DFT results

1. HfTiIr2Au2Ga2 (space group P-4m2): r2SCAN+SOC electronic DOS in a window of about ±0.2 eV centered on the Fermi energy 0.452 states/eV per atom